Calculated properties

TiSn4S6 (Cc)
functional: r²SCAN
electronic permittivity by r2SCAN: 8.09

zinc-blende aluminum phosphide
functional: r²SCAN
electronic permittivity by r2SCAN: 7.32
measured: electronic permittivity 7.5 (300 K)